First-principles data

PBEsol run on Ru3Ir (space group P3m1), -3.6% biaxial strain in the (0001) plane finished: strain normal to the (0001) plane = 2.021 %